Formula & Symmetry & Functional & Average volume per atom [Å³ per atom] \\
\hline
Sc2InAl2N5 & R-3m & PBEsol & 10.3 \\